SiO2 on Si0.75Ge0.25(001) strained to Si, Si dangling bond (backed by two Si and one Ge, a model of the Pb1 centre) with B in place of the Si near the interface, 1.0 Å into the Si0.75Ge0.25 from interface 1
functional: HSE06
remark: one site in one model; not checked against measurements
passivation reaction energy (negative if exothermic) exchanging atoms with α-rhombohedral B and Si (Fermi level at mid-gap of Si0.75Ge0.25): 0.03 eV

a Si dangling bond (backed by two Si and one O) with B in place of the Si near the interface of Al2O3 on Si(001), 0.6 Å into the Si from interface 1, the upper (001) face of Si against Al2O3
functional: HSE06
remark: one site in one model; not checked against measurements
passivation reaction energy (negative if exothermic) exchanging atoms with α-rhombohedral B and Si (Fermi level at mid-gap of Si): -0.22 eV